Calculated properties

Q: What does LDA+U give for ilmenite-type TiZnO₃ (under biaxial strain of +2.4% in the (0001) plane)?
A: The average volume per atom is 10.4 Å³ per atom.

Task: estimate the DFT-LDA result for Ga₂GeTe (I4̄2d, no. 122) (at 4 GPa).
Answer: average volume per atom 24.0 Å³ per atom